Simulation summary

[DFT-r2SCAN] FeMoV2 [#225] (remark: metallic, and in good metals electrons carry most of the heat): bulk-to-shear modulus ratio = 1.62, longitudinal speed of sound = 6.20 km s⁻¹, transverse acoustic velocity = 3.61 km s⁻¹, mean acoustic wave velocity = 4.00 km s⁻¹, Debye characteristic temperature = 501 K, minimum lattice thermal conductivity = 1.3 W m⁻¹ K⁻¹